DFT results

With GGA-PBEsol, we obtain for β-Li2TiO3 (remark: doubtful) a conduction-band effective mass of 1.66 m₀.

With GGA-PBEsol, we obtain for InScO3 in R3 a conduction-band effective mass of 0.41 m₀.

Calculations on LiNb2AgO6 in R32 with GGA-PBEsol yield a conduction-band effective mass of 0.59 m₀.

Calculations on BaSrZrSnO6 in P4/nmm with GGA-PBEsol yield a conduction-band effective mass of 0.31 m₀.

Calculations on Cd3ZnSn2O8 in Pm with GGA-PBE yield a conduction-band effective mass of 0.14 m₀.

With DFT-LDA, we obtain for Pb4SSeTe2 in C2/m (remark: doubtful) a conduction-band effective mass of 0.10 m₀.

Experimentally, Si3N4 (amorphous) has an electron mass of 0.5 m_e (film, approximate value). With GGA-PBE, we obtain for β-Si3N4 in P63/m a conduction-band effective mass of 0.50 m₀.

Calculations on Li2O in Fm-3m (at 4.5 GPa) with r²SCAN yield a conduction-band effective mass of 0.50 m₀.